Pt$_3$Rh$_8$ (space group C2/m) / r2SCAN meta-GGA / number of electrons in occupied 4d states per Rh atom 8.2 / occupied Rh 4d band centre relative to E$_F$ -3.02 eV / number of electrons in occupied 5d states per Pt atom 8.8 / occupied Pt 5d band centre relative to E$_F$ -4.01 eV
NiCu3 (space group I4/mmm) / r2SCAN meta-GGA / Bader volume averaged over Ni sites 11.3 Å3 / Bader volume averaged over Cu sites 11.1 Å3